In5N3Sb2 (space group R3m); PBEsol; E_form: 0.11 eV/atom
Sc2PdRh (space group P4/mmm); PET-OMat-S (machine-learned potential); E_form: -0.94 eV/atom
Sc2MnCuC (space group P4/mmm); SOGGA (remark: not the ground state; doubtful: it includes the strain energy of another functional's geometry); E_form: -0.25 eV/atom
AlGaN2 (space group P2_1/m); MACE-MPA-0 (machine-learned potential) (remark: doubtful: it includes the strain energy of another functional's geometry); E_form: 0.01 eV/atom
GaAlPAs (space group Cm); PBEsol; E_form: -0.42 eV/atom
V4MoGe3 (space group I4/mcm); HSE06; E_form: -0.37 eV/atom
Zr2Co2Ni (space group Immm); r²SCAN; E_form: -0.22 eV/atom
CaSc2In4 (space group I4/mmm); PBEsol; E_form: -0.46 eV/atom
H6FeO3F3 (space group R3m); PBEsol (remark: not the ground state); E_form: -1.46 eV/atom
Zr4C3O (space group R-3m); r²SCAN; E_form: -1.54 eV/atom
Sn3Ge12Si (space group P3m1); BLYP; E_form: 0.06 eV/atom
WMo3S4Se2Te2 (space group P3m1), P3m1-type order, 4% pairs of dissimilar atoms; PET-OMat-S+D3(BJ) (machine-learned potential); E_form: -0.69 eV/atom
Hf3C2 (space group P4/mbm); LDA (remark: doubtful: it includes the strain energy of another functional's geometry); E_form: -0.39 eV/atom
Ti2Mn2Co2GaAl (space group P-4m2); r²SCAN (remark: doubtful); E_form: -0.35 eV/atom
NiSn2Bi (space group P2_1/m); PBEsol; E_form: -0.04 eV/atom
SbB3P3As (space group Cm); LDA (remark: doubtful: it includes the strain energy of another functional's geometry); E_form: 0.18 eV/atom
BaVS2H (space group P4/mmm); PBEsol; E_form: -1.11 eV/atom
Cs4Au2AsP (space group Amm2); r²SCAN; E_form: -0.60 eV/atom
LiGa2PSe2 (space group I-4m2); PET-OMAD-S (machine-learned potential); E_form: -0.71 eV/atom
stannite Cu2HgGeS4 (space group I-42m); LDA; E_form: -0.42 eV/atom
Ba2Zn2Se3S (space group P1); r²SCAN; E_form: -1.53 eV/atom
Co2Al3 (space group I4/mmm); BLYP (remark: doubtful: it includes the strain energy of another functional's geometry); E_form: -0.45 eV/atom
Sc5AgAu4 (space group P4/mmm); LDA (remark: doubtful: it includes the strain energy of another functional's geometry); E_form: -0.75 eV/atom
Ta2NbMo6 (space group C2/m); PET-OMat-S (machine-learned potential); E_form: -0.10 eV/atom
In4Ga2Sb3As3 (space group P-4m2); r²SCAN; E_form: -0.28 eV/atom
CdMg3Se4 (space group Pmm2); PBEsol; E_form: -1.05 eV/atom
Pd2AgSn6 (space group C2/m); r²SCAN; E_form: -0.12 eV/atom
W3Ru2Ni (space group P4/mmm); MS-B86bl; E_form: 0.08 eV/atom
Hf4AuCu2Ga (space group R-3m); MACE-MPA-0 (machine-learned potential); E_form: -0.26 eV/atom
Sr4MgSe5 (space group I4/mmm); HSE06; E_form: -2.02 eV/atom
TaMoIrRh (space group Pmmm); HSE06; E_form: -0.51 eV/atom
Ba2SnO2S2 (space group P21/m); SOGGA (remark: doubtful: it includes the strain energy of another functional's geometry); E_form: -1.87 eV/atom